Compound & Case & Theory & Remark & E_B(Zn 2p) − ⟨E_B(Zn 2p, defect-free film)⟩ [eV] \\
\hline
amorphous InGaZnO₄ with a low mass density of 4.75 g cm⁻³ & Zn atom (neighbours O at 1.85 and 1.96 Å; H at 1.55 Å; nearest metal In at 3.24 Å; 1.55 Å from the defect) at interstitial H (charge -1; as H on metal; nearest metals Zn at 1.6 Å, In at 2.5 Å, Zn at 2.7 Å, Zn at 3.0 Å and In at 3.1 Å) & HSE06 ΔSCF on r2SCAN geometries & not checked against measurements; a learned potential made the glass; usually not the lowest form at this charge; includes a lasting rearrangement of the glass; without the cell's charged background, about 0.2 eV higher per unit of positive charge & 0.69 \\